First-principles data

CuHg2AlTe4 [I-4] (temperature: 300, doping: 20) was studied in DFT (r2SCAN), where its peak σS² along the most favorable axis relative to σS² along the least favorable axis at equal n-type doping (300 K) equals 1.1, its p-type Fermi surface complexity factor N$_v$*K* at 10²⁰ cm⁻³ and 300 K equals 1.6 and its p-type power factor anisotropy at 300 K (best-axis peak over worst-axis value at the same doping) equals 1.0.
Within DFT (r2SCAN), the magnesium mercury selenide MgHg$_2$Se$_3$ [Imm2] (temperature: 300, doping: 20) is found to have a peak σS² along the most favorable axis relative to σS² along the least favorable axis at equal n-type doping (300 K) of 1.2, a p-type Fermi surface complexity factor N$_v$*K* at 10²⁰ cm⁻³ and 300 K of 1.8 and a p-type power factor anisotropy at 300 K (best-axis peak over worst-axis value at the same doping) of 2.0.